First-principles data

Crystal	Symmetry	Functional	Remark	Result	measured
CsNaCdTe2	I-4m2	PBEsol	-	single-crystal elastic constant C13 11.04 GPa; single-crystal elastic constant C33 26.08 GPa; single-crystal elastic constant C44 8.89 GPa; isotropic Poisson ratio (VRH) 0.263; longitudinal sound velocity v_l (polycrystalline) 2.553 km s⁻¹; polycrystalline transverse sound velocity 1.449 km s⁻¹	-
Ga2AlPSb2	P3m1	PBEsol	-	E_form -0.19 eV atom⁻¹	-
Ba2YAuO6	Fm-3m	LDA	doubtful	reciprocal of the direction-averaged inverse hole effective mass 2.487 mₑ	-
Sn4Zn2S3Se3	P3m1	HSE06	-	E_form -0.45 eV atom⁻¹	-
Rb2Sb2STe2Se	P1	r²SCAN	-	average nearest-neighbor distance around Te (CN = 2) 2.969 Å	-
KCu4S3	P4/mmm	r²SCAN	doubtful	electrical resistivity at 300 K 76.8 uOhm cm	resistivity = 244 μΩ cm (polycrystal, 298 K, conductivity, pressed pellet)
Rh2PdSn	I4/mmm	PBEsol	-	bulk modulus B_0 213 GPa	-
MgPd5Se	P4/mmm	PBEsol	-	N(E) within ~0.2 eV of E_F 0.281 states/eV per atom; Hill-averaged shear modulus G_H 56.51 GPa; Young's modulus E in the Hill approximation 150.9 GPa; single-crystal elastic constant C11 211.5 GPa; single-crystal elastic constant C12 120.5 GPa; single-crystal elastic constant C13 126.7 GPa	-
Ca2MgNBi	P4/mmm	optPBE-vdW	without LO-TO splitting	highest Γ-point phonon frequency 404 cm-1	-
MnRu2Sb	Fm-3m	RPA@PBEsol	doubtful: it includes the strain energy of another functional's geometry	E_form -0.22 eV atom⁻¹	-
Ti2GaO	R3m	MACE-MPA-0 (machine-learned potential)	without LO-TO splitting	highest Γ-point phonon frequency 396 cm-1	-
Na7TaO6	R3	MACE-MPA-0 (machine-learned potential)	-	E_form -1.87 eV atom⁻¹	-